Computed values

Q: What does PBEsol give for HfPtCu2 in P4/mmm (remark: without LO-TO splitting)?
A: The highest-frequency Γ mode without LO–TO splitting is 190 1/cm.

Task: estimate the PBEsol result for RbAlPH in P6_3mc (-3% (0001) biaxial strain) (remark: without LO-TO splitting).
Answer: highest-frequency Γ mode without LO–TO splitting 1666 1/cm

Task: estimate the CHGNet 0.3.0 (machine-learned potential) result for CsCl-type NiAl (shear strain of +4.5% between the [110] and [001] directions) (remark: without LO-TO splitting).
Answer: highest-frequency Γ mode without LO–TO splitting 223 1/cm

Task: estimate the r²SCAN result for Ga3AlAs2Sb2 in R3m (uniaxial [1-100] strain of -2%) (remark: without LO-TO splitting).
Answer: highest-frequency Γ mode without LO–TO splitting 365 1/cm

Q: What does PET-OMat-S (machine-learned potential) give for Si3C in C2/m (+1.5% biaxial strain in the (001) plane) (remark: without LO-TO splitting)?
A: The highest-frequency Γ mode without LO–TO splitting is 642 1/cm.

Task: estimate the LDA result for TiSTe in P-3m1 (-4.5% biaxial strain parallel to (0001), zero out-of-plane strain) (remark: without LO-TO splitting).
Answer: highest-frequency Γ mode without LO–TO splitting 415 1/cm

Q: What does PBEsol give for RbKLiP in P6_3mc (remark: without LO-TO splitting)?
A: The highest-frequency Γ mode without LO–TO splitting is 293 1/cm.

Task: estimate the PET-OMAD-S (machine-learned potential) result for Mg2PbGePAs3 in P1 (at the lattice parameters of Mg2SnPbPAs3) (remark: without LO-TO splitting).
Answer: highest-frequency Γ mode without LO–TO splitting 321 1/cm

Q: What does PET-OMAD-S (machine-learned potential) give for Ta2Hf3VC3 in P3m1 (remark: without LO-TO splitting)?
A: The highest-frequency Γ mode without LO–TO splitting is 674 1/cm.

Q: What does PBEsol give for TiHfGaAl in Pmmm (remark: without LO-TO splitting)?
A: The highest-frequency Γ mode without LO–TO splitting is 312 1/cm.

Q: What does SevenNet-l3i5 (machine-learned potential) give for LiIrSe2 in P-3m1 (remark: without LO-TO splitting)?
A: The highest-frequency Γ mode without LO–TO splitting is 210 1/cm.

Q: What does PET-OMat-S (machine-learned potential) give for TaPd in P4/mmm (remark: without LO-TO splitting)?
A: The highest-frequency Γ mode without LO–TO splitting is 170 1/cm.

Task: estimate the PBEsol result for Sc3Pt2Zn in P4/mmm (remark: without LO-TO splitting).
Answer: highest-frequency Γ mode without LO–TO splitting 284 1/cm

Task: estimate the HSE06 result for Pt3Pd in I4/mmm (-1.5% (001) biaxial strain) (remark: without LO-TO splitting).
Answer: highest-frequency Γ mode without LO–TO splitting 206 1/cm

Task: estimate the SevenNet-l3i5 (machine-learned potential) result for LaZnSi in I41md (remark: without LO-TO splitting).
Answer: highest-frequency Γ mode without LO–TO splitting 285 1/cm

Q: What does PBEsol give for RuPt2AgAl2 in P-4m2 (remark: without LO-TO splitting)?
A: The highest-frequency Γ mode without LO–TO splitting is 326 1/cm.